Computed values

trigonal Ni3AuSn2 intermetallic [No. 156] / DFT (r2SCAN) / enthalpy of formation -0.10 eV per atom